{"compound": "Pr2NCl", "space_group": "P6_3/mmc, hexagonal", "method": "vdW-DF3-opt2", "E_form [eV per atom]": -1.75}
{"compound": "SiP2O7", "space_group": "P63/m", "method": "r2SCAN meta-GGA", "E_form [eV per atom]": -2.50}